DFT results

r²SCAN gives a (100)-oriented orthorhombic Y₄ZnGa₃ surface (space group Imm2, #44) (9.9 Å film) an average nearest-neighbor distance ⟨dNN⟩ of 2.809 Å, a film thickness t from the outermost nuclear positions of 8.126 Å and a min. internuclear distance of 2.540 Å.
r²SCAN predicts that a (110)-oriented cubic ScAuZnAl surface (space group F-43m, #216) (6.8 Å film) has an average nearest-neighbor distance ⟨dNN⟩ of 2.686 Å, a film thickness t from the outermost nuclear positions of 5.584 Å and a min. internuclear distance of 2.640 Å.